1. germanium monoselenide [P63/mmc], +1.2% biaxial strain parallel to (10-10): DFT (r2SCAN) DOS within ~0.2 eV of EF 0.153 states/eV per atom, Fermi-surface average of vF 4.246 10⁵ m/s, strain energy 2.227 meV per atom, average in-plane stress (tensile positive) 1.232 GPa
2. FrKNaSb [P-3m1]: PET-MAD-S 1.6+D3(BJ) (machine-learned potential) lowest optical-branch frequency at the BZ center (negative for an imaginary mode) 28.30 cm^-1
3. Y4IrTe3 [Cmmm]: DFT-PBEsol DOS within ~0.2 eV of EF 0.664 states/eV per atom
4. CsPH [C2/m]: TASK hole effective mass mh* harmonically averaged over directions 0.881 m₀
5. copper indium telluride [Pm]: rev-vdW-DF2 (remark: without LO-TO splitting) ω_max(Γ) 186 cm^-1
6. MgCdTe2 [Pmc21]: DFT-PBEsol cell volume per atom 33.8 A^3/atom
7. InSnBi [Pnma]: AM05 DOS within ~0.4 eV of EF 0.537 states/eV per atom
8. PuOs2Ge2 [I4/mmm]: DFT (r2SCAN) cell volume per atom 18.0 A^3/atom
9. Au4Ni2Li3 [C2/m]: PET-OMat-S (machine-learned potential) cell volume per atom 14.7 A^3/atom
10. PN2Cl5 [P1]: GW (G0W0 from HSE06) calculated Eg 7.01 eV
11. C14H18Au2Cl4N2 [C2/m], -0.75% biaxial strain parallel to (001): HSE06+D3 calculated minimum direct band gap 2.705 eV, strain energy -0.019 meV per atom, average in-plane stress (tensile positive) -0.235 GPa
12. Ni4Re [I4/m]: DFT (r2SCAN) formation enthalpy -0.02 eV atom⁻¹
13. Ti4ZnSiC2 [P-6m2]: r2SCAN+SOC DOS within ~0.2 eV of EF 0.433 states/eV per atom
14. Ga2STe2 [Imm2], +1.5% biaxial strain parallel to (100), zero out-of-plane strain: hybrid DFT (HSE06) average nearest-neighbour interatomic distance 2.405 Å
15. Ag3InGa2Se6 [C2/m]: PET-OMAD-S (machine-learned potential) cell volume per atom 20.3 A^3/atom
16. CuSnSb [P3m1]: DFT (LDA) DOS within ~0.2 eV of EF 0.419 states/eV per atom, Fermi-surface average of vF 10.36 10⁵ m/s
17. Sc6IrCo [I4/mmm]: DFT (r2SCAN) (remark: doubtful: it includes the strain energy of another functional's geometry) formation enthalpy -0.35 eV atom⁻¹
18. Cd6Cu [R-3]: DFT (LDA) DOS within ~0.2 eV of EF 0.295 states/eV per atom
19. MnFe5Ni2 [P4/mmm]: PET-OMat-S (machine-learned potential) cell volume per atom 11.4 A^3/atom
20. strontia [P63/mmc], -2% biaxial strain parallel to (11-20): rigid-ion Morse (force field) strain energy 6.311 meV per atom, average in-plane stress (tensile positive) -2.952 GPa
21. Sb2In2Se3Te3 [R3m]: r2SCAN+D3(BJ) calculated Eg 0.39 eV
22. Mn13Fe3 [Amm2]: MEAM (force field) cell volume per atom 12.4 A^3/atom
23. La3Ni2N3P2 [I4/mmm]: DFT-PBEsol cell volume per atom 15.1 A^3/atom
24. AuSb3O6 [P2/m], under 10 GPa: hybrid DFT (HSE06) calculated minimum direct band gap 1.764 eV
25. AgPdAu2In [P3m1]: PET-OMat-S (machine-learned potential) bulk modulus K 96 GPa
26. Li3AgI4 [Amm2]: DFT-PBEsol formation enthalpy -1.12 eV atom⁻¹
27. Zr4NiGa [P4/mcc], under 9 GPa: DFT (r2SCAN) cell volume per atom 18.1 A^3/atom
28. HfV3In2C2 [P3m1]: PET-OMAD-S (machine-learned potential) formation enthalpy -0.47 eV atom⁻¹
29. WMoCo [Imm2]: hybrid DFT (HSE06) calculated Eg 0.00 eV
30. CdGeI4 [C2/m], under 4 GPa: rev-vdW-DF2 calculated Eg 1.58 eV
31. Ru3CoNiSi5 [P4mm], at 8 GPa: HSEsol calculated Eg 0.00 eV
32. C4H10N4O2 [P-1], at 1 GPa: rVV10 (remark: doubtful: the cells may differ in a second way, such as a distortion that only some of them made, so their differences needn't come from the stated change) hole effective mass mh* harmonically averaged over directions 4.870 m₀